DFT results

At the r²SCAN + spin-orbit coupling level, Ta2CrB6 (P6/mmm) shows a Cr orbital magnetic moment (spin quantization axis along c) of 0.019 μ_B and a local orbital moment on Cr for spin quantisation along the a axis of -0.004 μ_B.